{"compound": "Fe₂Ni₉Zn", "space_group": "P4/mmm, tetragonal", "method": "r2SCAN", "relative change in magnetic moment per unit volumetric strain, (dM/M)/(dV/V)": 0.46, "bulk modulus of elasticity [GPa]": 206}